Computed values

scandium vanadium telluride ScVTe10, 2D form, biaxial strain ε∥ = +1.6%
functional: PET-OMat-S (machine-learned potential)
strain-induced change in total energy: 3.883 meV/atom
average in-plane stress (tensile positive): 0.845 N/m